Calculated properties

At the r2SCAN+rVV10 level, the (331) surface of L21 MnCo₂Si shows a surface energy of 3.0 J/m2.